Task: estimate the PET-OMat-S (machine-learned potential) result for orthorhombic C4NNa4P3 (space group #42) (remark: doubtful: the cell and its end members may not have kept one structure).
Answer: NaCN–NaCP mixing energy (Pmmn endmembers as reference) 43.14 meV atom⁻¹

Task: estimate the PBEsol result for orthorhombic C4N3Na4P (space group #42) (remark: doubtful: the cell and its end members may not have kept one structure).
Answer: NaCN–NaCP mixing energy (Pmmn endmembers as reference) 55.94 meV atom⁻¹